Simulation summary

Crystal  Symmetry  System  experiment  Theory  Remark  Calculated band gap E_g [eV]
Tm4LuOsTe4  Cm  -  -  r2SCAN+rVV10  4f levels left out  0.00
Ag3PO4  P-43n  -  -  r2SCAN+rVV10  -  0.55
Ag4WO5  I-4  -  -  hybrid DFT (HSE06)  -  2.31
Bi2O3  R-3m  -  Bi2O3 (α): band gap = 2.85 eV (indirect)  hybrid DFT (HSE06)  -  1.29
CaBe(CO3)2  C2  -  -  HSEsol  -  7.21
Y3NiO6  P2/m  -  -  r2SCAN+U  -  1.45
NiMoO3  P21/m  -  -  r2SCAN+U  -  0.43
ordered BeAs0.5P1.5  Imm2  -  -  hybrid DFT (HSE06)  -  0.17
BeB2C2  Pm  -  -  hybrid DFT (HSE06)  -  2.35
Cs2AgScF6  Fm-3m  -  -  hybrid DFT (HSE06)  -  5.72
FeO  P42/mmc  -  -  r2SCANh  -  0.83
ordered Sb2Se2.5S0.5  Pmn21  -  -  r2SCAN+rVV10  -  1.12
InVO4  I41/a  -  -  DFT (r2SCAN)  -  2.06
Bi2PdHfO6  R-3m  -  -  r2SCAN+rVV10  -  0.00
Rb3S2F  P63/m  -  -  r2SCAN+rVV10  -  2.02
CuAuTa2Se5  P21/m  -  -  r2SCAN+rVV10  -  0.00
Co2O3  Pbcn  -  Co2O3 (phase not stated): band gap = 1.8 eV (approximate value)  hybrid DFT (HSE06)  -  3.58
Ni2RhPd2  R-3m  -  -  DFT (r2SCAN)  -  0.00
Ti5FeSb6  P-3m1  -  -  DFT (r2SCAN)  -  0.00
CaB2O4  P21  -  -  hybrid DFT (HSE06)  -  8.40
CuAlMo2N4  R-3m  -  -  hybrid DFT (HSE06)  -  0.85
HfGa  P4/mmm  without spin polarization  -  DFT (r2SCAN)  -  0.00
Li2TaO3(OH)  I-4  -  -  hybrid DFT (HSE06)  -  6.01
Be3P2  P-421m  -  -  SCAN  -  0.21